Calculated properties

monolayer SnS in the SnS-type structure, at -1% biaxial strain, uniform polarization reversal at fixed lattice, s is the path length over all atoms / r2SCAN+rVV10 (remark: not checked against measurements) / polar displacement of the metal atoms along the armchair direction at s = 0.13 Å: 0.31 Å / polar displacement of the metal atoms along the armchair direction at s = 0.27 Å: 0.21 Å / polar displacement of the metal atoms along the armchair direction at s = 0.41 Å: 0.11 Å / polar displacement of the metal atoms along the armchair direction at s = 0.54 Å: 0.04 Å / polar displacement of the metal atoms along the armchair direction at s = 0.68 Å: 0.00 Å